Formula & System & Functional & Remark & Reaction energy with each species adsorbed separately [eV] \\
\hline
the reaction NH3* + F* → NH2* + HF* on Mo(110) precovered with 7.1 F per nm² & 1.12 nm² cell & RPBE//rev-vdW-DF2 & not checked against measurements; the layer rearranges into a higher form than its reference, and a lower one may exist; an adsorbed state may be short-lived & 0.83 \\
reaction Ru(acac)* → Ru(CH3C(O)CHC(CH2)O)* + H* on Ru(0001) & acac: acetylacetonate & optB88-vdW//rev-vdW-DF2 & this method puts whole depositions too far uphill & -0.56 \\